Simulation summary

r2SCAN meta-GGA gives Nb$_{15}$PtC$_{8}$ [#8] a V/N of 14.0 Å3/atom.